First-principles data

CrN4Ti3 (space group Pm-3m, cubic) was studied in BEEF-vdW (remark: doubtful: the cell and its end members may not have kept one structure), where its excess enthalpy over a mechanical mixture of Fm-3m TiN and Fm-3m CrN equals -25.25 meV per atom.
Cr3N4Ti (space group Pm-3m, cubic) was studied in AM05 (remark: not the ground state; doubtful: it includes the strain energy of another functional's geometry), where its excess enthalpy over a mechanical mixture of Fm-3m TiN and Fm-3m CrN equals -39.28 meV per atom.
TiCrN2 (space group P4/mmm) was studied in BEEF-vdW (remark: doubtful: the cell and its end members may not have kept one structure), where its excess enthalpy over a mechanical mixture of Fm-3m TiN and Fm-3m CrN equals -46.14 meV per atom.